bare (111) facet of bixbyite-structured Y2O3, reaction Y* + 3 HCl(g) + 2 CO(g) → Y vacancy holding 3 H + YCl3(CO)2(g) at a top Y atom (originally bonded to 5 O), 1.94 nm² cell by rev-vdW-DF2//r2SCAN+rVV10 (remark: not checked against measurements) -> overall reaction energy per atom removed -1.26 eV
SiH2CH2CHCH2* → CH2CHCH2* + SiH2* reaction on nickel-terminated δ-Ni2Si(100) (axes b < a < c) by optB88-vdW//rev-vdW-DF2 (remark: the same calculation in rev-vdW-DF2 missed its lab check) -> activation barrier from the adsorbed reactant 1.13 eV
amorphous InGaZnO4 of low density (4.75 g/cm³), O atom (bonded to 2 In and 1 Ga; to 2 In, 1 Ga and 1 Zn without the defect; 3.87 Å from the defect) at interstitial H (charge -1; as H on metal; nearest metals Ga at 1.6 Å, In at 2.6 Å, Zn at 2.7 Å, In at 3.4 Å and Ga at 3.6 Å) by r2SCAN (remark: not checked against measurements; a learned potential made the glass; usually not the lowest form at this charge; without the cell's charged background, about 0.2 eV higher per unit of positive charge; with the core hole its sign may differ) -> initial-state O 1s binding-energy shift (relative to its element's mean in the defect-free film) -0.48 eV, initial-state O 1s binding-energy shift (relative to the same atom without the defect) -0.44 eV
hydroxylated α-Al2O3(0001) with a bridging OH density of 15.3 nm⁻², band of the Al-O stretch of OH bonded to two Al (mixed with the motion of the slab's own bonds; one mode per cell) at the reacting site after the step O-H* + SiCl4 → O-SiCl3* + HCl, 1.4 nm² cell by r2SCAN+rVV10 (remark: the product may have lower forms; less sure, as it couples to atoms that were held) -> share of the named motion in the band 55 %
OC(O)CC(O)CO adsorbed on the Cu (111) facet by optB88-vdW//rev-vdW-DF2 (remark: the same calculation in rev-vdW-DF2 missed its lab check; some starts fell apart, so it may be short-lived) -> formation energy (against H2O(g), CH4(g) and H2(g)) 8.76 eV
gaseous W(CO)(PH3), name: carbonyl(phosphine)tungsten by ωB97M-V//ωB97X-D3(BJ) (remark: spin-contaminated) -> W 6s share of the extra electron's orbital in the relaxed anion 55 %, W 5d share of the extra electron's orbital in the relaxed anion 14 %, share of the extra electron's orbital in the relaxed anion that lies outside the free atoms' occupied shells 21 %, root-mean-square radius of the extra electron's orbital in the relaxed anion 2.3 Å
clean InP(110), reaction HfCl4 → HfCl3* + Cl* (dissociative adsorption), 1.47 nm² cell by HSE06-D3(BJ)//r2SCAN+rVV10 (remark: r2SCAN+rVV10 missed its lab check on barriers) -> activation barrier (from the adsorbed state) 0.46 eV, transition-state energy (relative to the separated reactants) -1.30 eV, reverse barrier 0.10 eV
α-cristobalite SiO2(101) with 4.9 single silanols per nm², reaction O-HfI3* + NH3 → O-HfI2(NH2)* + HI (co-reactant's ligand exchange; following O-H* + HfI4 → O-HfI3* + HI; the grafted Hf is bonded to one O and one OH of the surface), 1.63 nm² cell by rev-vdW-DF2//r2SCAN+rVV10 (remark: r2SCAN+rVV10 missed its lab check on barriers; a lower path may exist) -> activation barrier (from the adsorbed state) 1.68 eV, transition-state energy (relative to the separated reactants) 0.56 eV, reverse barrier (from the adsorbed products) 0.32 eV, overall barrier (largest rise from any state to a later one, desorption included) 1.89 eV